Calculations on fergusonite LuO$_{4}$Ta in C2/c, monoclinic (ε = -1.5% along [001], all other strain components zero) with r²SCAN yield a mean distance to the nearest neighbour of 1.948 Å, a shortest distance from Ta to its first shell of neighbours of 1.859 Å and a longest distance from Ta to its first shell of neighbours of 1.937 Å.
With r²SCAN, we obtain for In2Ga3Al2P7 in R3m (on the lattice of In2Ga3Al2As7) a mean distance to the nearest neighbour of 2.476 Å and a mean distance from the P site to its 4 nearest neighbours of 2.512 Å.
With r²SCAN, we obtain for BBiO$_{4}$Sr in C2/m, monoclinic (using the BaBiBO$_{4}$ cell parameters) a mean distance to the nearest neighbour of 1.752 Å and a mean distance from the Sr site to its 9 nearest neighbours of 2.846 Å.
With HSE06, we obtain for ordered Mg$_{0.5}$Hg$_{0.5}$S$_{0.75}$Se$_{0.25}$ in R3m, rhombohedral (under biaxial strain of -3% in the (11-20) plane, other dimensions fixed) a mean distance to the nearest neighbour of 2.454 Å, a shortest distance from Mg to its first shell of neighbours of 2.405 Å and a longest distance from Mg to its first shell of neighbours of 2.525 Å.